[PBEsol] monoclinic Ga3AlN4 (space group Pm, no. 6), Pm atomic arrangement with 33% mixed pairs: formation energy per atom = -0.85 eV per atom
[r2SCAN] rhombohedral HfVCN (space group R3m, no. 160): volume per atom = 10.4 Å³ per atom